DFT results

Task: estimate the r²SCAN result for Rh3PdGa2 (No. 164).
Answer: calculated band gap 0.00 eV

Task: estimate the HSE result for Pd2AuSn (Fm-3m).
Answer: calculated band gap 0.00 eV